formula & space group & system & functional & remark & result \\
\hline
Ti2HfVN4 & No. 160 & ε_biax = +1.5% in the (0001) plane & GGA-PBEsol & - & density of states within about 0.2 eV of the Fermi level 0.498 states/eV per atom; energy relative to the unstrained cell 6.709 meV/atom; mean in-plane stress, positive in tension 7.561 GPa \\
ordered Hf1.5Ti0.5Pt3 & No. 38 & ε_biax = +0.5% in the (001) plane & mBEEF & - & density of states within about 0.2 eV of the Fermi level 0.475 states/eV per atom \\
Ti3Ta2N4 & No. 12 & under 4 GPa pressure & r2SCAN+SOC & - & density of states within about 0.2 eV of the Fermi level 0.387 states/eV per atom \\
Ge3Si6C & No. 160 & - & r2SCAN meta-GGA & - & density of states within about 0.2 eV of the Fermi level 0.046 states/eV per atom \\
MnAg5 & No. 65 & - & GGA-PBEsol & - & density of states within about 0.2 eV of the Fermi level 0.394 states/eV per atom; spin polarisation near the Fermi level -27.20 %; largest spin moment on one atom 4.133 μB \\
CsRb2RhO4 & I-4m2 & - & GGA-PBEsol & - & density of states within about 0.2 eV of the Fermi level 0.501 states/eV per atom; spin polarisation near the Fermi level 99.30 %; largest spin moment on one atom 0.900 μB \\
NbCo2Pb & No. 225 & constrained to the NbCo2Sn lattice & SCAN & - & density of states within about 0.2 eV of the Fermi level 0.345 states/eV per atom; mean Fermi velocity 3.418 10⁵ m/s; spin polarisation near the Fermi level 91.26 %; largest spin moment on one atom 1.430 μB \\
VTaMoMn & P42/mmc & - & r2SCAN meta-GGA & doubtful: a missing or small moment may come from starting with too little spin, or none & density of states within about 0.2 eV of the Fermi level 0.684 states/eV per atom \\
Heusler TiRu2Ga & - & - & rSCAN & - & density of states within about 0.2 eV of the Fermi level 0.833 states/eV per atom; mean Fermi velocity 3.481 10⁵ m/s \\
Hf4WN4 & I4/m & +3.6% biaxial strain in the (100) plane, other dimensions held & DFT-LDA & - & density of states within about 0.2 eV of the Fermi level 0.224 states/eV per atom \\
VSn & P6/mmm & - & r2SCAN meta-GGA & - & density of states within about 0.2 eV of the Fermi level 0.752 states/eV per atom \\
Ta4C3P & R-3m & on the lattice of Zr4C3P & TM & - & density of states within about 0.2 eV of the Fermi level 0.439 states/eV per atom \\